Au1 Pt1 Sn2 in P-3m1
functional: r2SCAN
volume: 21.5 Å³ per atom